{"formula": "Y2C electride", "sg": "R-3m", "case": "(10-11) surface, 6.1 Å film", "xc": "WC", "density of states within about 0.2 eV of the Fermi level [states/eV per atom]": 1.454}
{"formula": "WV2O6", "sg": "P42/mnm, no. 136", "case": "(0 0 1) facet, 12.9-Å-thick slab", "xc": "BEEF-vdW", "density of states within about 0.2 eV of the Fermi level [states/eV per atom]": 0.476, "spin polarisation near the Fermi level [%]": 80.99, "largest spin moment on one atom [μB]": 1.553}
{"formula": "Fe3Co", "sg": "P4/nmm, no. 129", "xc": "EV93", "density of states within about 0.2 eV of the Fermi level [states/eV per atom]": 0.412, "spin polarisation near the Fermi level [%]": -28.24, "largest spin moment on one atom [μB]": 2.703}
{"formula": "WCo5Pt6", "sg": "Cmmm, no. 65", "case": "(0 1 0) facet, 5.7-Å-thick slab", "xc": "r2SCAN+rVV10", "density of states within about 0.2 eV of the Fermi level [states/eV per atom]": 0.749, "spin polarisation near the Fermi level [%]": -48.39, "largest spin moment on one atom [μB]": 2.159}
{"formula": "TiNiCu2", "case": "(001) thin film, ~10 Å slab cut parallel to {001} of the tetragonal parent structure, with Ag occupying the outermost Cu sites", "xc": "vdW-DF-cx", "density of states within about 0.2 eV of the Fermi level [states/eV per atom]": 0.610}
{"formula": "TiMo2", "sg": "I4/mmm, no. 139", "case": "(1 1 0) facet, 8.8-Å-thick slab", "xc": "LDA", "density of states within about 0.2 eV of the Fermi level [states/eV per atom]": 0.935}
{"formula": "PdSnSe3", "sg": "P21/m, no. 11", "case": "2D sheet, 1L nanosheet", "xc": "r2SCAN+D3(BJ)", "remark": "doubtful: the k-mesh, or the interpolation on it, may be too coarse", "density of states within about 0.2 eV of the Fermi level [states/eV per atom]": 0.357}
{"formula": "YAu2", "sg": "I4/mmm, no. 139", "case": "(0 0 1) facet, 8.9-Å-thick slab", "xc": "PBEsol", "density of states within about 0.2 eV of the Fermi level [states/eV per atom]": 0.767}
{"formula": "Ti2RuSi2", "sg": "P4/mbm, no. 127", "xc": "LDA", "density of states within about 0.2 eV of the Fermi level [states/eV per atom]": 0.633}
{"formula": "Ru4CoAl5", "sg": "P4/mmm", "xc": "r2SCAN+rVV10", "density of states within about 0.2 eV of the Fermi level [states/eV per atom]": 0.672}
{"formula": "In3AlP4", "sg": "R-3m", "case": "(11-20) surface, 7.6 Å film", "xc": "PBEsol", "density of states within about 0.2 eV of the Fermi level [states/eV per atom]": 0.379}
{"formula": "La2Rh2Au", "sg": "P4/mbm, no. 127", "case": "(1 0 0) facet, 11.1-Å-thick slab", "xc": "r2SCAN", "density of states within about 0.2 eV of the Fermi level [states/eV per atom]": 0.446}
{"formula": "Ti4NiZn", "sg": "P4/mmm, no. 123", "case": "(1 1 0) facet, 8.4-Å-thick slab", "xc": "r2SCAN", "density of states within about 0.2 eV of the Fermi level [states/eV per atom]": 0.829, "spin polarisation near the Fermi level [%]": -1.83, "largest spin moment on one atom [μB]": 1.157}
{"formula": "ScNi2Sb", "sg": "Fm-3m, no. 225", "case": "(1 1 0) facet, 8.7-Å-thick slab", "xc": "LDA", "remark": "doubtful", "density of states within about 0.2 eV of the Fermi level [states/eV per atom]": 0.505}
{"formula": "Sc3CuZn3Si2", "sg": "P-62m, no. 189", "case": "(10-10) facet, 16.6-Å-thick slab", "xc": "r2SCAN", "density of states within about 0.2 eV of the Fermi level [states/eV per atom]": 0.393}
{"formula": "Co2Ag2Cu3", "sg": "C2/m, no. 12", "case": "(1 0 0) facet, 8.5-Å-thick slab", "xc": "r2SCAN", "density of states within about 0.2 eV of the Fermi level [states/eV per atom]": 0.404, "spin polarisation near the Fermi level [%]": -37.14, "largest spin moment on one atom [μB]": 1.978}
{"formula": "ordered Hf0.5Ti0.5N", "sg": "P63/mmc, no. 194", "xc": "rev-vdW-DF2", "density of states within about 0.2 eV of the Fermi level [states/eV per atom]": 0.072}
{"formula": "Ta5Mo4Co", "case": "(110) film, about 9 Å thick, with Ni for the outermost Co", "xc": "HSE06", "density of states within about 0.2 eV of the Fermi level [states/eV per atom]": 0.556}
{"formula": "HfNb4N5", "sg": "I4/m, no. 87", "case": "(1 0 0) facet, 14.1-Å-thick slab", "xc": "HSE06", "density of states within about 0.2 eV of the Fermi level [states/eV per atom]": 0.216}
{"formula": "HfGe", "sg": "Cmcm, no. 63", "case": "(0 1 0) facet, 10.0-Å-thick slab", "xc": "HSE06", "density of states within about 0.2 eV of the Fermi level [states/eV per atom]": 0.452}
{"formula": "V4Cr2Mn3", "sg": "P-3m1, no. 164", "case": "(0001) facet, 14.9-Å-thick slab", "xc": "HSEsol", "density of states within about 0.2 eV of the Fermi level [states/eV per atom]": 0.474}
{"formula": "Ir3Pt", "sg": "I4/mmm, no. 139", "case": "(1 0 0) facet, 5.8-Å-thick slab", "xc": "r2SCAN", "density of states within about 0.2 eV of the Fermi level [states/eV per atom]": 1.305}
{"formula": "TiPdP", "sg": "Pnma, no. 62", "case": "(0 0 1) facet, 7.3-Å-thick slab", "xc": "r2SCAN", "density of states within about 0.2 eV of the Fermi level [states/eV per atom]": 0.855}
{"formula": "Ru2Ni", "sg": "Cmcm", "xc": "PBEsol", "density of states within about 0.2 eV of the Fermi level [states/eV per atom]": 1.113, "shear modulus (Hill average) [GPa]": 129.3, "Young's modulus (Hill average) [GPa]": 340.9, "Poisson's ratio (Hill average)": 0.318, "longitudinal speed of sound in a polycrystal [km/s]": 6.444, "transverse speed of sound in a polycrystal [km/s]": 3.328}
{"formula": "ordered In0.6Ga0.4Te", "sg": "I4/mmm, no. 139", "case": "(1 1 0) facet, 12.1-Å-thick slab", "xc": "PBEsol", "remark": "doubtful: the k-mesh, or the interpolation on it, may be too coarse", "density of states within about 0.2 eV of the Fermi level [states/eV per atom]": 0.400}
{"formula": "La2Au4Ag3", "case": "(001) thin film, ca. 7 Å thick, in the ordered crystal's own setting, outermost Au sites occupied by Zn", "xc": "HSE06", "density of states within about 0.2 eV of the Fermi level [states/eV per atom]": 0.677}
{"formula": "Ca2NiCuSn4", "sg": "Amm2, no. 38", "case": "(0 1 0) facet, 10.9-Å-thick slab", "xc": "PBEsol", "density of states within about 0.2 eV of the Fermi level [states/eV per atom]": 0.477}
{"formula": "ZrNiSi", "sg": "I4/mmm, no. 139", "case": "(1 0 0) facet, 11.1-Å-thick slab", "xc": "BEEF-vdW", "density of states within about 0.2 eV of the Fermi level [states/eV per atom]": 0.791}
{"formula": "RuAl8", "sg": "I4/mmm, no. 139", "case": "(1 1 0) facet, 11.9-Å-thick slab", "xc": "HSE12s", "density of states within about 0.2 eV of the Fermi level [states/eV per atom]": 0.407}
{"formula": "MgYPd2", "sg": "P4/mmm, no. 123", "xc": "HSE06", "density of states within about 0.2 eV of the Fermi level [states/eV per atom]": 0.368, "mean Fermi velocity [10⁵ m/s]": 7.525}
{"formula": "ZrMnP", "sg": "Pnma", "case": "(010) surface, 7.2 Å film", "xc": "HSE06", "density of states within about 0.2 eV of the Fermi level [states/eV per atom]": 0.479, "spin polarisation near the Fermi level [%]": 12.17, "largest spin moment on one atom [μB]": 3.818}
{"formula": "Zr3RuO", "sg": "Cmcm, no. 63", "case": "(1 1 0) facet, 9.4-Å-thick slab", "xc": "r2SCAN", "density of states within about 0.2 eV of the Fermi level [states/eV per atom]": 0.761}